First-principles data

[r2SCAN] LiAgCu2HfTe2S2 in Cmm2: electronic dielectric permittivity εel (r2SCAN meta-GGA) = 6.54